First-principles data

We ran SCAN+rVV10 on SiTe3 in P4/mmm and found that its computed band gap E_g is 0.0 eV.

When Ti5Rh3 in P4/mmm is calculated with SCAN (remark: doubtful: it includes the strain energy of another functional's geometry), the formation enthalpy is -0.8 eV/atom.

When TeF6 in Im-3m (at 6 GPa) is calculated with rev-vdW-DF2, the lowest zone-centre optic mode frequency (negative when imaginary) is -120.7 1/cm.

We ran PBEsol on Cu2MnGa in Fm-3m (spins up-up-down-down) and found that its total magnetic moment per atom is 0.0 μB/atom.

We ran rVV10 on BaSrTl4Te4 in P2/m and found that its average volume per atom is 39 A^3/atom.

When TiPdPb in F-43m is calculated with PBEsol, the hole effective mass m_h* harmonically averaged over directions is 0.857 m_0, the Hill shear modulus is 41.47 GPa, the E_VRH is 111.7 GPa, the elastic tensor component C11 is 165.5 GPa and the elastic tensor component C12 is 98.66 GPa.

When WAlO4 in Cm is calculated with r²SCAN, the electronic DOS in a window of about ±0.4 eV centered on the Fermi energy is 0.180 states/eV per atom and the ΔE relative to the C2/m configuration is 146.0 meV per atom.

We ran LDA on V3MoC4 in Imma (remark: doubtful: it includes the strain energy of another functional's geometry) and found that its formation enthalpy is -0.4 eV/atom.

We ran SevenNet-0 (machine-learned potential) on FeIr2Co in Pmmn (+1% biaxial strain in the (001) plane) and found that its average volume per atom is 13 A^3/atom.

When Co3Pt in P-6m2 is calculated with PBEsol, the average volume per atom is 12 A^3/atom.

When W3VS2Se4Te2 in P3m1 is calculated with rev-vdW-DF2, the total magnetic moment per atom is 0.1 μB/atom.

When IrCo5 in P-62m is calculated with r²SCAN-L, the electronic DOS in a window of about ±0.2 eV centered on the Fermi energy is 0.939 states/eV per atom, the electron spin polarization in an energy window around E_F is -37.73 % and the maximum site-projected spin moment is 1.747 Bohr magnetons.